compound & symmetry & case & functional & result \\
\hline
cubic Co₂FeMn & Fm3̄m & - & r2SCAN & E_form -0.20 eV/atom \\
tetragonal NbTi₂Ge₂ & P4/mbm & - & r2SCAN & net spin moment 0.00 Bohr magnetons per atom \\
orthorhombic Cd₃Cs₂Te₄ & Ibam & (0 0 1)-oriented surface & r2SCAN+rVV10 & ionization energy 3.09 eV \\
rhombohedral Ni₁₅Mn₂Y₂ & R3̄m & - & r2SCAN & modulus of elasticity in shear 83 GPa; elastic modulus (E) 212 GPa \\
tetragonal AgRhZr₄ & P4/mmm & - & G0W0 from r2SCAN & G0W0 quasiparticle lifetime of electrons 2 eV above the Fermi level 5.8 fs; mean free path for inelastic scattering of 2 eV electrons at the G0W0 level 1.8 nm; mean free path for inelastic scattering of 5 eV electrons at the G0W0 level 0.5 nm; G0W0 hole lifetime at 2 eV 3.9 fs; G0W0 hole inelastic mean free path at 2 eV 1.3 nm \\
monoclinic TaMgLaCaO₆ & Pc & - & r2SCAN & E_form -3.42 eV/atom \\
hexagonal SnGaSr & P6₃/mmc & (101̄4)-oriented surface & r2SCAN+rVV10 & work function Φ 3.75 eV \\
Ba5Sb2O2 & P4/mmm & - & r2SCAN, of the electrons alone, at long wavelengths & refractive index 2.737; birefringence 0.176 \\